CsC2AsH6Se2 (C2/c) by r2SCAN shifted to the HSE06 gap -> refractive index at long wavelengths 1.84, electronic permittivity 3.39, refractive index at 589 nm 1.90, birefringence at long wavelengths 0.247, birefringence at 589 nm 0.299, Abbe number 18
intermetallic Y₂Ag₂Zn₃ (C2/m, No. 12) by r2SCAN -> shear modulus 32.1 GPa, Young's modulus 84.9 GPa, Poisson ratio 0.32, density 7.08 g/cm³, hydrostatic bulk modulus 80.3 GPa, universal anisotropy index 0.36
CaPdP₂O₇ (Imma, No. 74) by r2SCAN -> field gradient Vzz (Ca) -4.06 ×10²¹ V/m², field gradient's asymmetry (Ca) 0.23, quadrupole coupling size (Ca) 4.01 MHz, highest NQR line (Ca) 0.855 MHz, field gradient Vzz (P) 4.94 ×10²¹ V/m², field gradient's asymmetry (P) 0.69
HgMnPoO6 (P312) by r2SCAN -> net moment 0.0 μB/atom
RbAgPb₂Br₆ (rubidium silver lead bromide) (R3, No. 146) by r2SCAN+rVV10 -> field gradient Vzz (Rb) 2.70 ×10²¹ V/m², field gradient's asymmetry (Rb) 0.00, quadrupole coupling size (Rb) 8.71 MHz, highest NQR line (Rb) 4.36 MHz, field gradient Vzz (Ag) 0.21 ×10²¹ V/m², field gradient's asymmetry (Ag) 0.00
Cs₂KSn₂Cl₇ (cesium potassium tin chloride) (I4/mmm, No. 139) by r2SCAN+rVV10 -> calculated band gap 1.5 eV
SrRh₃Si₂ (strontium rhodium silicide) (Imma, No. 74) by r2SCAN -> bulk modulus 157 GPa
Sr8Pt2Au (C2/m) by r2SCAN -> bulk modulus 23 GPa
intermetallic HfZrCo₂Zn (Imm2, No. 44) by r2SCAN -> plasma frequency 3.26 eV, rms Fermi velocity 3.46 ×10⁵ m/s, resistivity times mean free path 18.3 ×10⁻¹⁶ Ω m², lowest plasma frequency 2.30 eV, highest plasma frequency 4.28 eV, resistivity times mean free path along best axis 11.9 ×10⁻¹⁶ Ω m²
Ca2NbPt3Ge4 (P-4m2) by r2SCAN -> permittivity at 633 nm (ε1) 1.6, permittivity at 633 nm (ε2) 20
Cs₂Se₅ (cesium selenide) (C2/m, No. 12) by r2SCAN+rVV10 -> energy above hull 10 meV/atom, cohesive energy 2.89 eV/atom, density 4.68 g/cm³
intermetallic Ti₂W (P-3m1, No. 164) by r2SCAN -> energy of formation 0.0 eV/atom